r²SCAN gives AgCo6La12 (Im-3, No. 204) a cell volume per atom of 27.6 A^3/atom.